Computed values

At the PBEsol ΔSCF on r2SCAN+rVV10 geometries level, a C atom (bonded to 2 H, O and C) of intact adsorbed EtOH on F-terminated amorphous Al2O3 (7.2 F nm⁻²) (θ = 0.90 nm⁻²) (remark: its lab check passed, but had no case like this; one small patch, and a learned potential made the glass; the surface is metastable, as it has a lower form) shows a C 1s binding energy (referenced to the vacuum level of the adsorbate-free surface, calibrated to one measured line) of 293.46 eV.